DFT results

decomposition of adsorbed Al(CH3)Cl2 to adsorbed AlCl2 and adsorbed CH3 on the Cu(111) surface was studied in harmonic transition-state theory on optB88-vdW//rev-vdW-DF2 (remark: the same calculation in rev-vdW-DF2 missed its lab check on barriers), where its log10 of the forward rate constant in s⁻¹ (200 °C) equals 4.5, its log10 of the forward rate constant in s⁻¹ (300 °C) equals 5.9, its log10 of the forward rate constant in s⁻¹ (400 °C) equals 6.9, its log10 of the backward rate constant in s⁻¹ (300 °C, per site at unit coverages) equals 10.8 and its log10 of the reaction probability per collision from the gas (300 °C) equals -0.6.